Simulation summary

1. CrB-type AlHf(011) slab (space group No. 63): DFT-r2SCAN γ$_{surf}$ 2.0 J/m^2
2. Bi$_{3}$S$_{6}$Sm(001) slab (space group No. 11): r²SCAN+rVV10 γ$_{surf}$ 0.4 J/m^2
3. Al$_{3}$Co$_{3}$Si$_{4}$ (space group No. 229): DFT-r2SCAN bulk elastic modulus 160 GPa
4. MgO$_{4}$Te (space group No. 60): Boltzmann equation in r²SCAN proportion of κ$_{L}$ due to wave-like phonon tunnelling at 300 K (Boltzmann equation, r2SCAN) 5.15 %, κ$_{L}$,max/κ$_{L}$,min at 300 K (r2SCAN, BTE) 1.61, smallest principal value of the lattice thermal conductivity tensor at 300 K calculated with the r²SCAN functional 6.41 W/m·K, mean ratio of phonon line width to phonon frequency at 300 K (DFT-BTE, r2SCAN) 1.26 %, average lattice thermal conductivity at 300 K from the Boltzmann transport equation with r2SCAN 7.96 W/m·K
5. Li4Ti5V3O16 (space group Cm): r²SCAN+U formation energy from the elements -2.9 eV per atom
6. BaS$_{3}$V(110) slab (space group No. 36): DFT-r2SCAN γ$_{surf}$ 0.3 J/m^2
7. MnCo3 (space group Fm-3m): DFT-r2SCAN formation energy from the elements -0.1 eV per atom
8. Cs2GeSe3 (space group C2/m): r²SCAN+rVV10 average volume per atom 37 A^3/atom